Computed values

Crystal	Space group	Method	Remark	Theoretical bandgap [eV]
MgPo	F-43m	HSE06	-	1.83
Mn2BN	P63/mmc	r2SCAN	-	0.00
AlCu3Nd3Ca3O12	P4/nmm	HSE06	4f levels left out	2.44
manganese chromium telluride (Mn2CrTe3)	Ibam	HSE06	-	2.18
lithium iron oxide (Li3FeO4)	Pmn21	r2SCAN+U	-	0.78
strontium vanadium oxide (Sr8V6O19)	C2	r2SCAN+U	-	0.32
AlAsF6	R-3	HSE06	-	6.48
Ba2Sr3B3O9Cl	C2221	DD-RSH-CAM with spin-orbit coupling	-	7.64
TeSe2	C2	r2SCAN+D4	-	0.88
hafnium titanium oxide (Hf2TiO5)	Pca21	r2SCAN+U	-	0.81
LaMoN3	R3c	DD-RSH-CAM with spin-orbit coupling	-	1.81
Al12W5O33	R-3	r2SCAN	-	2.84